Calculated properties

compound, space group, case, functional, remark, result
TaRu3 intermetallic, Pm-3m, -, r²SCAN, -, a-axis length 3.871 Å; density 13.86 g cm⁻³; avg. NN distance rNN 2.738 Å; average nearest-neighbor distance around Ta (CN = 12) 2.738 Å
B2 CoFe, Pm-3m, -, PBEsol+DMFT, -, largest persistent d-electron local moment in the paramagnet 2.410 μ_B; largest instantaneous d-shell magnetic moment 2.678 μ_B
CsNa2TaSe2S2, Fmm2, -, r²SCAN, -, "E_mix (ref. CsNa2TaS4 and CsNa2TaSe4, both I-42m) -2.825 meV/atom"
Ir2PdSi2, P4/mbm, "(100) surface, 14.0 Å film", LDA, -, E_vac − EF 5.31 eV
K2TeS3 (potassium thiotellurite), P2_1/c, "Se dopant on a Te site (SeTe), 1 in 4", PBEsol, -, energy of substitution 0.53 eV
WC-type MoN, P-6m2, "Na substituting for Mo, 1 in 27", PET-OMat-S (machine-learned potential), -, energy of substitution -0.41 eV
TiMoSiC3, P3m1, "neutral missing Ti atom (VTi) (site 2 of 2), 48-atom cell", r²SCAN, -, density of states within about 0.4 eV of the Fermi energy 0.227 states/eV per atom
Ga2AlNAs2, P3m1, "C dopant on a N site (CN) (next to 1 Al), 12.5% C", PBEsol, -, density of states within about 0.4 eV of the Fermi energy 0.117 states/eV per atom
Mg14InGa intermetallic, P4/mmm, -, BEEF-vdW, doubtful, density of states within about 0.4 eV of the Fermi energy 0.385 states/eV per atom
barium strontium ruthenium oxide (BaSrRu2O6), P6_3/mmc, -, rMS-RPBEl, doubtful: it includes the strain energy of another functional's geometry, "E_mix (ref. BaRuO3 and SrRuO3, both P63/mmc) 5.542 meV/atom"
barium aluminum tin hydride (BaAlSnH), P3m1, "neutral missing Ba atom (VBa), 36-atom cell", r²SCAN, -, mean radial shift ⟨Δr⟩ of the defect's first neighbours (negative if inward) 0.155 Å; largest host-atom relaxation distance 0.158 Å
chromium tin sulfide (Cr4SnS8), F-43m, "(110) surface, 10.6 Å film", r²SCAN, -, E_vac − EF 5.11 eV
Ir4Al, I4/m, "(110) surface, 8.5 Å film", optPBE-vdW, -, density of states within about 0.2 eV of the Fermi energy 0.788 states/eV per atom
rubidium sodium copper arsenide (RbNaCuAs), Ama2, -, HSE06, -, theoretical bandgap energy 1.40 eV
FrNbOBr4, C2, "neutral missing Fr atom (VFr), 35-atom cell, from the pure elements", HSE06, doubtful: it includes the strain energy of another functional's geometry, formation energy 4.39 eV
Ba2FeTaO6, Fm-3m, "neutral Fe vacancy, 40-atom cell", r²SCAN, not the ground state, total spin moment ms of the cell 14.07 μ_B; maximum local spin moment 3.754 μ_B
Cd5S3Te2(11-20) slab, R3m, 6.4 Å film, HISS, -, theoretical minimum direct band gap 2.675 eV
lithium praseodymium germanide (LiPrGe), P-62m, "(10-10) surface, 6.2 Å film", PBEsol, -, maximum local spin moment 2.164 μ_B
Pb3CdSeTe3, Cm, -, HISS, -, average electron effective mass 0.20 m0
L12 ScRh3(311) slab, -, 7.0 Å film, r²SCAN, -, theoretical bandgap energy 0.00 eV
NpB2, P6/mmm, "neutral H interstitial, 24-atom cell", OFR2, -, density of states within about 0.4 eV of the Fermi energy 0.857 states/eV per atom; spin polarization near the Fermi level 11.47 %; total spin moment ms of the cell 1.626 μ_B; maximum local spin moment 2.073 μ_B
Cu2HgSiTeS3, Cm, -, AM05, doubtful: it includes the strain energy of another functional's geometry, "E_mix (ref. Cu2HgSiTe4 and Cu2HgSiS4, both I-42m) 32.13 meV/atom"
MgSc2SnO6, R3, "Ag substituting for Mg, 1 in 4", r²SCAN, -, total spin moment ms of the cell 1 μ_B; maximum local spin moment 0.442 μ_B
InFeB2O6, R-3, "Al dopant on an In site (AlIn), 1 in 4", r²SCAN, not the ground state, a-axis length 4.694 Å; lattice constant c 14.82 Å; mean dopant-site bond length (CN = 6) 1.975 Å; atomic volume change ΔΩ/Ω0 -3.085 %
Y2Pt3CuGe4, P-4m2, "neutral Y-on-Pt antisite (5-fold site), 30-atom cell", HISS, -, density of states within about 0.4 eV of the Fermi energy 0.285 states/eV per atom
ScVO4, Cmcm, "Ta substituting for V, 1 in 6", PET-MAD-S 1.6+D3(BJ) (machine-learned potential), -, energy of substitution -1.06 eV
Ba6IrO2, C2/m, "(010) surface, 8.7 Å film", PBEsol, -, E_surf 0.38 J m-2
Hg3InGa2Te3I3, P31m, -, HSE06+D3(BJ), doubtful, average electron effective mass 0.24 m0
CuC4N2H4Cl2, -, 2D sheet, SCAN+rVV10, -, maximum local spin moment 0.605 μ_B
Sr2ZnS3, Pnma, "Cd substituting for Zn, 1 in 8", PBEsol, -, theoretical largest energy gap near the Fermi level 2.226 eV; theoretical E_gap (HOMO-LUMO) 2.226 eV
BeP2 (beryllium diphosphide), P2_1/c, -, PBEsol+D3(BJ), -, theoretical bandgap energy 0.92 eV
In2ZrBr6, R-3, -, r2SCAN+rVV10, -, ΔEf -1.45 eV per atom